Calculated properties

Formula & Space group & System & Theory & Remark & Result \\
\hline
amorphous In-Ga-Zn-O (In:Ga:Zn = 3:2:1) & - & O atom (bonded to 2 In and 1 Ga; to 2 In and 2 Ga without the defect; 2.58 Å from the defect) at interstitial H (charge -1; as H on metal; nearest metals Ga at 1.7 Å, In at 2.1 Å, In at 2.1 Å, In at 2.9 Å and Ga at 3.2 Å) & r²SCAN & such values missed their lab check; a learned potential made the glass; usually not the lowest form at this charge & ¹⁷O quadrupolar coupling constant C_Q 2.60 MHz; quadrupolar asymmetry parameter η_Q 0.18 \\
the gas-phase ion-pair formation e⁻ + Se(SMe)2 → Se(SMe)⁻ + SMe⁺ (rearranged) + e⁻ & - & - & r²SCAN-D4//ωB97X-D3(BJ) & not checked against measurements & thermochemical threshold at 0 K 8.32 eV \\
ligand-exchange pathway from HfH₃(CH₃O) + SiH₄ to HfH₄ + SiH₃OCH₃ in the gas phase & - & - & PBE0-D3(BJ)//ωB97X-D3(BJ) & not checked against measurements & enthalpy of reaction at 298 K 142.9 kJ mol⁻¹ \\
thermal ALD of RuAl on Al/Ru-terminated RuAl(110) from Ru(dmbd)(CO)3, then AlH(CH3)2 & - & doses: 10 Pa for 2 s then 100 Pa for 10 s, with 5 s purges, dmbd: 2,3-dimethylbutadiene & a mean-field microkinetic model on r²SCAN+rVV10//rev-vdW-DF2 (worse than guessing on published processes) & this model missed its lab check; the model has no sink for the precursor's carbon, so any that stays limits growth; the slab's lower magnetic state isn't used; no growth of RuAl, with solid C favoured; that may be false, as this functional puts deposition too far uphill & net growth per cycle (GPC) of Al at 100 °C 0.00 atoms/nm²; net growth per cycle (GPC) of Ru at 100 °C 0.00 atoms/nm² \\
clean Cu(111) & - & ordered monolayer of the phosphonic acid C12H27O3P (R-PO(OH)2 → RPO3* + H2, R = dodecyl), 5.21 × 10¹⁴ molecules/cm², 2 per cell & r²SCAN+rVV10 on rev-vdW-DF2 geometries & not checked against measurements; the molecules pull a cation off the surface, and may etch it & reaction energy per molecule relative to the uncoated surface and gas-phase molecules (negative = favorable) -1.73 eV \\
ZnS (wurtzite), Ca content 8.33% of cation sites & - & 0 GPa, Zn₄₄Ca₄S₄₈ quasirandom supercell, single configuration, one polar domain & r²SCAN+rVV10 & - & clamped-ion term e33^(0) -0.66 C/m²; e33 − e33^(0), with e33^(0) the clamped-ion term 1.27 C/m²; clamped-ion elastic stiffness C33 171 GPa \\
polar Pca2₁ ZrO₂ containing Ca on 6.25% of cation sites together with compensating O-site vacancies on 3.12% of O sites & - & (001) film, +2% epitaxial strain, one Zr₃₀Ca₂O₆₂ SQS supercell & GGA-PBEsol & not checked against measurements; the polar phase is strongly distorted & ⟨ε_∞⟩ 5.36 \\
an O vacancy near the interface of orthorhombic HfO2(100) on amorphous SiO2 & - & 4.4 Å into the amorphous SiO2 from interface 1, at a site bonded to 2 Si, Fermi level at the VBM of orthorhombic HfO2, against O2 molecules & HISS & one site in one model; not converged with the cell's size; not checked against measurements & formation energy of the defect with charge q = +2 -3.53 eV \\
W & Im-3m & solute Ag on the (110) surface, unreconstructed, with the step along [1-11], on the vicinal (5 4 -1) surface with terraces 11.6 Å wide, one Ag per 8.2 Å of step, with Ag as an adatom on the terrace & GGA-PBEsol & - & vertical distance above the unrelaxed terrace plane 2.09 Å; d_min(Ag-W) 2.72 Å \\
single H trapped at an O vacancy in amorphous In–Ge–O with an In:Ge cation ratio of 5:1 & - & net charge -1, H bridging three In atoms at 1.93, 2.02 and 2.41 Å, minimum H–O separation 2.46 Å & r²SCAN & a learned potential made the glass; this method's wavenumbers just missed their lab check & top harmonic frequency among the H vibrations 1224 cm⁻¹; Bader charge of the hydrogen atom -0.51 e \\
non-polar orthorhombic (Pbcn) ZrO2 with Se on 6.25% of the anion sites & - & stress-free, Zr32O60Se4 cell & r²SCAN+rVV10 & not checked against measurements & computed electronic band gap (counting any defect levels) 3.01 eV \\
amorphous InGaO_x (In/Ga = 2/1) & - & In atom (bonded to 5 O; 3.57 Å from the defect) at an O vacancy holding two H (charge +2; as one H on metal and a hydroxyl; the missing O was bonded to 2 In and 1 Ga; nearest metals Ga at 1.9 Å, In at 2.2 Å, In at 2.2 Å, In at 3.4 Å and In at 3.7 Å) & HSE06 on r²SCAN geometries & such values missed their lab check, which had only other elements; a learned potential made the glass & ¹¹⁵In quadrupole coupling C_Q (eQV_zz/h) -186 MHz \\
(001) slab in vacuum with 6 cation layers cleaved from bulk θ-Al₂O₃ (space group C2/m) & - & Miller indices based on a 11.8 × 2.9 × 5.6 Å unit cell, relaxed in-plane lattice constants, areas taken before relaxation, unpassivated & r²SCAN+rVV10 & not checked against measurements & surface energy per unit area (mean of both faces) 2.27 J/m^2 \\
pristine (101) facet of anatase TiO₂ & - & C atom (bonded to 2 H, C and Ga; one of 3 alike) of intact adsorbed GaEt3, at a coverage of 0.86/nm² & r²SCAN on r²SCAN+rVV10 geometries & - & ground-state QTAIM charge of C -0.32 e; QTAIM charge of C in the presence of the core hole, including the hole's charge -1.19 e; Bader electrons gained by the adsorbate upon core-hole creation (overestimates the charge transfer) 0.13; difference between the highest and lowest initial-state C 1s shifts of like atoms 0.39 eV \\
ordered Hf₀.₅Zr₀.₅O₂ & Pc, monoclinic & magnesium–hydrogen complex (Mg(Hf)–Hᵢ), net magnetization 1 μB (q = -2), 0 μB (q = -3) & HSE & one charge is never the lowest (negative U); the pair isn't bound at some charges; such values missed their lab check & Franck–Condon relaxation energy in charge state -2 after a vertical transition from charge state -3 2.35 eV \\
amorphous InGaO_x (In/Ga = 1/2) & - & Ga atom (bonded to 4 O; 2.84 Å from the defect) at interstitial H (charge -1; as H on metal; nearest metals Ga at 1.5 Å, Ga at 1.9 Å, Ga at 2.8 Å, In at 3.0 Å and Ga at 3.1 Å) & r²SCAN & such values missed their lab check; a learned potential made the glass; usually not the lowest form at this charge & ⁷¹Ga NMR quadrupolar coupling parameter C_Q 15.9 MHz; quadrupolar asymmetry parameter η_Q 0.65 \\